DFT results

BN (F-43m), vacancy of B next to a vacancy of N, charge -2, atom: B with 4 N at 1.47 to 1.62 Å, 2.5 Å from the defect by r²SCAN ΔSCF (remark: such values missed their lab check, which had only other elements) => B 1s core-level binding energy shift from the defect-free crystal -1.79 eV, initial-state component of the boron 1s XPS chemical shift, referenced to the defect-free host -1.81 eV, final-state relaxation contribution to the B 1s BE shift from the perfect-lattice value 0.02 eV
hydroxyl-covered (0001) face of alpha-Al2O3 bearing 15.3 bridged OH groups per square nanometre, B atom (in B2H5; bonded to 3 H and B, and to O of the surface) of the adsorbed product of the step O-H* + B2H6 → O-B2H5* + H2, 0.73 nm⁻² coverage by HSE06 ΔSCF on r²SCAN+rVV10 geometries (remark: not checked against measurements; the product may have lower forms) => B 1s core-level shift (CLS) from the line of B with bonds to 4 H and to B in gas-phase B2H6 -0.86 eV
α-cristobalite SiO2 (101) with a trimethylsiloxy grafting density of 2.4 nm⁻² and a surface OH density of 2.4 nm⁻², B atom (in BCl2; bonded to 2 Cl, and to C of the surface) of reacted BCl3 (split into CH3BCl2 (with CH3 from the slab, with no bond to the surface) and Cl (on Si)), 0.61 nm⁻² coverage by r²SCAN ΔSCF on r²SCAN+rVV10 geometries (remark: not checked against measurements; one of several forms of this termination; other products may be lower; less sure, as electrons probably drifted into a level that the hole pulls down) => B 1s binding energy shift relative to B bonded to 3 Cl in gas-phase BCl3 -2.65 eV, final-state effect on the B 1s core-electron binding energy shift from B bonded to 3 Cl in gaseous BCl3 -0.54 eV
cubic BAs (F-43m, #216), Si replacing As, charge -1, atom: B with 1 Si at 2.03 Å and 3 As at 2.07 Å, 2.0 Å from the defect by HSE06 ΔSCF on r²SCAN geometries (remark: such values missed their lab check, which had only other elements) => B 1s core-level binding energy shift from the defect-free crystal -1.13 eV